Computed values

Formula & Symmetry & Case & Method & Result \\
\hline
Ta2W2MoS10 & Cm & sheet, 1 layer & HISS & ionization potential (IP) 6.4 eV \\
Ga2Al5N7 & R3m & C substituting for N (site 1 of 7), 4.76% C & HSE06 & calculated electronic gap between occupied and empty levels 0.655 eV \\